Calculated properties

Compound; Space group; Method; Remark; Energy of mixing from TaTiN2 and TaTiP2 in the P4/mmm structure [meV/atom]
Ta2Ti2PN3; I4/mmm; r2SCAN+rVV10; doubtful: it includes the strain energy of another functional's geometry; 286.2